DFT (r2SCAN) predicts that a neutral nitrogen vacancy defect in BNNiTh in P4/nmm has a change in total cell magnetization due to one vacancy of 0.07 Bohr magnetons.
r2SCAN+rVV10 predicts that a neutral selenium vacancy defect in Hg2MgSe3 in Imm2 has a change in total cell magnetization due to one vacancy of 0.00 Bohr magnetons.
r2SCAN+rVV10 gives a neutral zinc vacancy defect in Br4Li2Zn in Pnma a change in total cell magnetization due to one vacancy of 0.00 Bohr magnetons.
r2SCAN+rVV10 gives a neutral tellurium vacancy defect in GeLiTe2 in P-1 a change in total cell magnetization due to one vacancy of 0.00 Bohr magnetons.
DFT (r2SCAN) gives a neutral nitrogen vacancy defect in cubic antiperovskite Ca3NSb a change in total cell magnetization due to one vacancy of 0.00 Bohr magnetons.
DFT (r2SCAN) gives a neutral sulfur vacancy defect in Ba2Cd2Cu2S5 in C2/m a change in total cell magnetization due to one vacancy of 0.00 Bohr magnetons.
r2SCAN+rVV10 predicts that a neutral Se vacancy in Cu2CdSiTeSe3 in Cm has a change in total cell magnetization due to one vacancy of 0.00 Bohr magnetons.
DFT (r2SCAN) gives a neutral Te vacancy in AlSiTe in R-3m a change in total cell magnetization due to one vacancy of 0.00 Bohr magnetons.
DFT (r2SCAN) predicts that a neutral oxygen vacancy defect in Li2O6TeZr in R3 has a change in total cell magnetization due to one vacancy of 0.00 Bohr magnetons.
r2SCAN+rVV10 predicts that a neutral ruthenium vacancy defect in KRu2Sb2 in I4/mmm has a change in total cell magnetization due to one vacancy of 0.00 Bohr magnetons.
r2SCAN+rVV10 predicts that a neutral antimony vacancy defect in α-AgS2Sb in C2/c has a change in total cell magnetization due to one vacancy of 0.84 Bohr magnetons.
r2SCAN+U predicts that a neutral Cr vacancy in BeCr2O4 in Pnma has a change in total cell magnetization due to one vacancy of 1.04 Bohr magnetons.
DFT (r2SCAN) gives a neutral nitrogen vacancy defect in Ge3NSc5 in P63/mcm a change in total cell magnetization due to one vacancy of 0.96 Bohr magnetons.
DFT (r2SCAN) predicts that a neutral copper vacancy defect in AgCuS in Pnma has a change in total cell magnetization due to one vacancy of 0.00 Bohr magnetons.
DFT (r2SCAN) predicts that a neutral aluminum vacancy defect in Al4CaO8Pb in Imm2 has a change in total cell magnetization due to one vacancy of 1 Bohr magnetons.
DFT (r2SCAN) gives a neutral Ni vacancy in Fe3Ni4 in I4/mmm a change in total cell magnetization due to one vacancy of -0.25 Bohr magnetons.
DFT (r2SCAN) gives a neutral zinc vacancy defect in K2Te2Zn in Ibam a change in total cell magnetization due to one vacancy of 0.00 Bohr magnetons.
DFT-PBEsol predicts that a neutral nickel vacancy defect in L21 AlNi2V has a change in total cell magnetization due to one vacancy of 0.00 Bohr magnetons.
DFT (r2SCAN) gives a neutral oxygen vacancy defect in Li2O2Pd in Immm a change in total cell magnetization due to one vacancy of 0.00 Bohr magnetons.
DFT (r2SCAN) gives a neutral silver vacancy defect in Ag2BaGeS4 in I-42m a change in total cell magnetization due to one vacancy of 0.00 Bohr magnetons.
DFT (r2SCAN) gives a neutral N vacancy in Ba2Ni2CuN2 in Cmce a change in total cell magnetization due to one vacancy of 0.87 Bohr magnetons.
DFT (r2SCAN) gives a neutral boron vacancy defect in B2FLaO4 in Pbca a change in total cell magnetization due to one vacancy of 1 Bohr magnetons.
DFT (r2SCAN) gives a neutral manganese vacancy defect in MnPt2Sc in I4/mmm a change in total cell magnetization due to one vacancy of -4.99 Bohr magnetons.
r2SCAN+rVV10 gives a neutral zirconium vacancy defect in SbSeZr in C2/m a change in total cell magnetization due to one vacancy of 0.00 Bohr magnetons.
r2SCAN+rVV10 predicts that a neutral silver vacancy defect in chalcopyrite AgInSe2 has a change in total cell magnetization due to one vacancy of 0.00 Bohr magnetons.
r2SCAN+rVV10 gives a neutral silver vacancy defect in AgGa2LiTe4 in I-4 a change in total cell magnetization due to one vacancy of 0.00 Bohr magnetons.
DFT (r2SCAN) predicts that a neutral O vacancy in Y5W2O12 in C2/m has a change in total cell magnetization due to one vacancy of 0.00 Bohr magnetons.
r2SCAN+U predicts that a neutral vanadium vacancy defect in O8Sc2V3 in P-1 has a change in total cell magnetization due to one vacancy of 3 Bohr magnetons.
r2SCAN+rVV10 gives a neutral iodine vacancy defect in AsAuI in P-1 a change in total cell magnetization due to one vacancy of 1 Bohr magnetons.
DFT (r2SCAN) gives a neutral gallium vacancy defect in C3Ga2Hf5 in R-3m a change in total cell magnetization due to one vacancy of 0.00 Bohr magnetons.
DFT (r2SCAN) predicts that a neutral sulfur vacancy defect in AsIn3S2 in Immm has a change in total cell magnetization due to one vacancy of 0.00 Bohr magnetons.
DFT (r2SCAN) predicts that a neutral Fe vacancy in DyFe6Ge6 in Cmcm (remark: 4f moments left out) has a change in total cell magnetization due to one vacancy of 3.08 Bohr magnetons.